Computed values

According to r²SCAN+rVV10, monoclinic Cs$_{2}$Nd$_{2}$PaS$_{6}$ (C2/m) has a site moments without 4f moments (Pa) of 0.89 μB.
At the r2SCAN level, trigonal Mg$_{3}$PtCu$_{2}$ (P-3m1) shows a states at the Fermi level per eV per atom of its element (Pt 5d) of 0.19 and a states at the Fermi level per eV per atom of its element (Cu 3d) of 0.063.
According to r2SCAN, TlPu(CO3)2 (C2/c) has an energy of formation of -1.98 eV/atom.
At the r2SCAN level, orthorhombic YbMnGe (Pnma) shows a wavelength (dip in reflectance) of 520 nm and a reflectance (dip in reflectance) of 44 %.
According to r2SCAN, orthorhombic YHfGa$_{3}$ (Cmcm) has an electrons per atom (filled shells, Ga 4p) of 2.4 and a band centre from the Fermi level (filled shells, Ga 4p) of -2.88 eV.
At the HSE06 level, trigonal LaCrTaO$_{6}$ (P-31c) shows a calculated band gap of 2.26 eV.
At the r2SCAN level, tetragonal MgCo$_{2}$Ga$_{2}$ (P4/m) shows a nearest neighbours (Co–Ga) of 2.42 Å and a nearest neighbours (Mg–Ga) of 2.66 Å.
According to r2SCAN, LiAg2Al (Fm-3m) has a wavelength (dip in reflectance) of 440 nm and a reflectance (dip in reflectance) of 29 %.
At the r2SCAN level, orthorhombic ZrTi$_{2}$Ru (Immm) shows a mean Bader basin volume (Zr) of 16.4 Å³, a mean Bader basin volume (Ti) of 13.8 Å³ and a mean Bader basin volume (Ru) of 24.9 Å³.
According to HSE06, β-Co$_{2}$SiO$_{4}$ has a calculated band gap of 3.84 eV.
According to r2SCAN, tetragonal KNa$_{2}$CuO$_{2}$ (I4mm) has a field gradient Vzz (K) of 0.76 ×10²¹ V/m², a field gradient's asymmetry (K) of 0.00, a quadrupole coupling size (K) of 1.11 MHz, a highest NQR line (K) of 0.555 MHz, a field gradient Vzz (Na) of -2.14 ×10²¹ V/m² and a field gradient's asymmetry (Na) of 0.85.
At the r²SCAN+rVV10 level, RbInGa2Cl8 (P-3) shows a mean Bader charge (Rb) of 0.90 e, a mean Bader charge (In) of 0.84 e, a mean Bader charge (Ga) of 1.64 e and a mean Bader charge (Cl) of -0.63 e.
According to r²SCAN+U+rVV10, monoclinic FeP$_{5}$O$_{15}$ (P2$_{1}$/m) has a shear modulus of 19.4 GPa, a Young's modulus of 48.3 GPa, a Poisson ratio of 0.24, a density of 2.56 g/cm³, a hydrostatic bulk modulus of 28.7 GPa and a universal anisotropy index of 1.6.
At the r²SCAN+rVV10 level, monoclinic C$_{12}$H$_{15}$N$_{3}$O$_{7}$S (P2$_{1}$) shows a field gradient Vzz (S) of 2.03 ×10²¹ V/m², a field gradient's asymmetry (S) of 0.96, a quadrupole coupling size (S) of 3.40 MHz and a highest NQR line (S) of 1.94 MHz.
At the r²SCAN+rVV10 level, tetragonal K$_{2}$MgCdAs$_{2}$ (P-4m2) shows a volume of 26.6 Å³/atom.
At the r2SCAN level, rhombohedral Sc$_{2}$TlP (R-3m) shows a nearest neighbours (Sc–P) of 2.58 Å and a nearest neighbours (Sc–Tl) of 3.12 Å.
At the r²SCAN+rVV10 shifted to the HSE06 gap level, As1 Br1 Ca2 (C2/c) shows a refractive index at 589 nm (at 17° from a) of 2.60, a refractive index at 589 nm (along b) of 2.66 and a refractive index at 589 nm (at 17° from c) of 2.75.
According to r²SCAN+rVV10, RbSnF3 (Pmmn) has a hole mass (along a) of 1.5 m_e, a hole mass (along b) of 2.4 m_e and a hole mass (along c) of 32 m_e.
At the r2SCAN level, LaPtAu4 (R3m) shows an electrons per atom (filled shells, Au 5d) of 9.7 and a band centre from the Fermi level (filled shells, Au 5d) of -4.75 eV.
At the r²SCAN+U level, Cs3La3PuO8 (R-3m) shows a magnetisation of 0.14 T.
According to r²SCAN+rVV10, Rb3ScPu2S6 (C2/m) has a volume of 26.9 Å³/atom.
At the r²SCAN+U+rVV10 shifted to the HSE06 gap level, trigonal HgNi$_{2}$I$_{6}$ (P-31m) shows a calculated onset above band gap of 0.19 eV, an onset of direct absorption at 10 per μm of 2.86 eV, a direct absorption at 589 nm of 0.00 per μm and an efficiency of an ideal solar cell 0.5 μm thick by direct absorption of 12.7 %.
According to r²SCAN+U, orthorhombic NiTaO(PO$_{4}$)$_{2}$ (Pnma) has a nearest neighbours (P–O) of 1.52 Å, a nearest neighbours (Ta–O) of 1.82 Å and a nearest neighbours (Ni–O) of 1.99 Å.
At the r²SCAN+rVV10 level, monoclinic Rb$_{3}$AgPu$_{2}$Se$_{6}$ (C2/m) shows a field gradient Vzz (Ag) of 2.06 ×10²¹ V/m² and a field gradient's asymmetry (Ag) of 0.03.